SiMe2(NMe2)2 adsorbed on bare β-Si3N4(0001) (coverage 0.67 per nm², intact) was studied in r2SCAN+rVV10 (remark: not checked against measurements; the surface is metastable, as it has a lower form; at best metastable, as a reacted form is lower in r2SCAN+rVV10), where its electronic adsorption energy ΔE_ads, exothermic negative equals -3.59 eV.
A Ga atom (bonded to 4 O; to 5 O without the defect; 3.36 Å from the defect) at interstitial H (charge -1; as a hydroxyl; nearest metals Zn at 2.5 Å, Zn at 2.6 Å, In at 2.7 Å, In at 2.8 Å and In at 3.1 Å) in amorphous phase of In-Ga-Zn-O with 1:3:6 cation stoichiometry was studied in HSE06 on r2SCAN geometries (remark: such values missed their lab check; a learned potential made the glass; metals trap two of the electrons, and in HSE06 such forms are almost never as stable as charge +1), where its gallium-71 quadrupolar coupling C_Q equals -15.7 MHz.
Within r²SCAN, substitutional Ni_Si at the coincidence-site interface of C54-structure TiSi2(001) with 3C-SiC(111) terminated by Si (one solute atom per 0.59 nm², matched at 3:7 surface cells, rotated by 10.7°, SiC strained by 1.6% and 1%, with a the shortest axis and c the longest) (remark: this method missed its lab check; an idealized interface, with no sites tried inside the SiC; includes a transfer of charge that parted faces wouldn't have) is found to have a Rice-Wang embrittlement energy per solute atom, signed negative for embrittlers and positive for cohesion enhancers, solute ending up on the SiC fracture surface of 2.07 eV and a W_sep(segregated) − W_sep(clean) per unit area, solute on the SiC fracture surface of 0.56 J/m^2.
Within r²SCAN, interstitial H in the HfO2/Ge(001) interface region (3.8 Å into the amorphous HfO2 from interface 1, the upper (001) face of Ge against HfO2, bonded to 1 O at charge +1, bonded to 3 Hf at charge -1) (remark: one site in one model; includes a wider rearrangement of the stack; its rebonding leaves an atom further out short of a bond; its depth differs with its charge; the same calculation in HSE06 missed its lab check) is found to have an effective correlation energy U_eff at charge state 0 of -1.67 eV.